First-principles data

Li2CuO2 [C2/m, No. 12] was studied in SevenNet-0 (machine-learned potential), where its energy relative to the Immm order equals 114.5 meV/atom.
Within GGA-PBE, Hf3SiO8 [Cmmm] (Pmmm order) is found to have an energy relative to the Immm order of -3.893 meV/atom.
Within WC, Sn3GeO8 [Cmmm] (remark: doubtful: it includes the strain energy of another functional's geometry) is found to have an energy relative to the Immm order of -4.853 meV/atom.
Sn3S2Se [C2/m, No. 12] (ordered C2/m structure) was studied in r²SCAN (remark: doubtful: it includes the strain energy of another functional's geometry), where its energy relative to the Immm order equals -2.047 meV/atom.
Within GFN1-xTB (tight binding), Co2NiSi6 [C2/c] is found to have an energy relative to the Immm order of 0.281 meV/atom.
Hf2TiN3 [C2/c, No. 15] was studied in r²SCAN (remark: doubtful: it includes the strain energy of another functional's geometry), where its energy relative to the Immm order equals -0.337 meV/atom.
Within GGA-PBEsol, Zr2NbN3 [C2/m, No. 12] (remark: doubtful: it includes the strain energy of another functional's geometry) is found to have an energy relative to the Immm order of -3.288 meV/atom.
Within r²SCAN+rVV10, Ta2NbC3 [C2/m, No. 12] (ordered C2/m structure) (remark: doubtful: it includes the strain energy of another functional's geometry) is found to have an energy relative to the Immm order of -0.181 meV/atom.
Y2InN3 [C2/c, No. 15] was studied in MACE-MPA-0+D3(BJ) (machine-learned potential), where its energy relative to the Immm order equals -5.107 meV/atom.
SiGe3O8 [Pmm2] was studied in GGA-PBE, where its energy relative to the Immm order equals 3.246 meV/atom.